trigonal ordered Ge₀.₂₅Si₀.₇₅ in P3m1, no. 156, biaxially strained by +1.5% in the (0001) plane by GGA-PBE => harmonic mean of the directional hole effective masses 0.175 m_e, strain-induced change in total energy 5.904 meV per atom, mean biaxial stress (tension positive) 2.901 GPa
PbSiC2 in R3m by DFT-LDA => calculated band gap 0.56 eV
orthorhombic ordered Na₀.₅Li₀.₅GaSe₂ in C222₁, no. 20 by GGA-PBEsol => electron band mass 0.24 m_e
rhombohedral YLiPCl in R3m, no. 160, biaxially strained by +0.75% in the (0001) plane by PBE+D3(BJ) => mean atomic volume 21.4 Å³/atom
anti-NiAs-type niobium(III) nitride, biaxially strained by +0.8% in the (0001) plane by PET-MAD-S 1.6 (machine-learned potential) => strain-induced change in total energy 2.676 meV per atom, mean biaxial stress (tension positive) 4.959 GPa
rhombohedral ordered Mg₀.₂₅Cd₀.₁₂₅Zn₀.₆₂₅Te in R3m, no. 160 by PET-OMat-S (machine-learned potential) (remark: without LO-TO splitting) => highest-frequency Γ mode without LO–TO splitting 273 cm⁻¹
perovskite RbMnF3 in Pm-3m, +2% biaxial strain in the (001) plane by PBE+U => mean atomic volume 16.6 Å³/atom
CdZn5O6 in P3m1, -0.5% biaxial strain in the (0001) plane by GGA-PBE => mean atomic volume 13.0 Å³/atom
K2GeF6 in P-3m1, on the lattice of K2IrF6 by r²SCAN => mean nearest-neighbour (NN) spacing 2.048 Å, average of the 6 shortest interatomic distances from the Ge site 1.810 Å
rhombohedral Nb₃Mo₂N₅ in R3̄m, no. 166 by PET-MAD-S 1.6 (machine-learned potential) => heat of formation -0.73 eV atom⁻¹
La2PbSnO6 in P4/mmm by vdW-DF-C09 (remark: doubtful: the average over energy may be far from the value at the Fermi level itself, and can even change the other way) => density of states N(E) averaged over approximately EF ± 0.2 eV 1.553 states/eV per atom
hexagonal ZnTe (zinc telluride) in P6₂22, no. 180 by MACE-MPA-0+D3(BJ) (machine-learned potential) => B0 59 GPa; vs experiment: ZnTe (zincblende, F-43m): bulk modulus 51 GPa
rhombohedral ordered Mg₀.₄Cd₀.₄Hg₀.₂Se in R3m, no. 160, constrained to the Mg₂Cd₂HgS₅ lattice by PBE+D3(BJ) => electron band mass 0.09 m_e
orthorhombic CuIrMo₂ in Pmm2, no. 25, at a pressure of 2 GPa by GGA-PBEsol => mean atomic volume 13.9 Å³/atom
NaTl-type GaLi by r²SCAN => lowest ω_opt(Γ) (< 0 if imaginary) 179.2 cm⁻¹
Pb2Ga2Te5 in P-3m1 by rVV10 (remark: without LO-TO splitting) => highest-frequency Γ mode without LO–TO splitting 131 cm⁻¹
trigonal ordered In₀.₂₅Ga₀.₇₅Te₀.₅Se₀.₅ in P3m1, no. 156, ε_biax = -2.4% in the (0001) plane, all other strains zero by SevenNet-0+D3(BJ) (machine-learned potential) => strain-induced change in total energy 8.598 meV per atom, mean biaxial stress (tension positive) -2.147 GPa
orthorhombic MoTaTi₂Si₄ in Pmm2, no. 25, biaxially strained by +1.5% in the (001) plane by WC => density of states N(E) averaged over approximately EF ± 0.2 eV 0.499 states/eV per atom
tetragonal ordered BeS₀.₈Se₀.₂ in I4̄m2, no. 119 by DFT-LDA => harmonic mean of the directional hole effective masses 0.426 m_e, Voigt–Reuss–Hill shear modulus 69.64 GPa, polycrystalline Young's modulus (Hill) 170.5 GPa, stiffness matrix element C11 208.4 GPa, stiffness matrix element C12 31.94 GPa
CdO (cadmium monoxide), nanosheet by PBE+D3(BJ) (remark: without LO-TO splitting) => highest-frequency Γ mode without LO–TO splitting 364 cm⁻¹
tetragonal AgSr₂O₄ in I4/mmm, no. 139, under uniaxial strain of +1.5% in the [100] direction, other dimensions fixed by GGA-PBE (remark: doubtful) => density of states N(E) averaged over approximately EF ± 0.2 eV 0.196 states/eV per atom
rhombohedral ordered LiTa₀.₅Nb₀.₅O₃ in R3, no. 146 by GGA-PBE => harmonic mean of the directional hole effective masses 2.125 m_e
orthorhombic AgMgP in Pnma, no. 62 by MACE-MPA-0 (machine-learned potential) => mean atomic volume 17.7 Å³/atom
rhombohedral In₂PBi in R3m, no. 160 by r²SCAN => density of states N(E) averaged over approximately EF ± 0.2 eV 0.114 states/eV per atom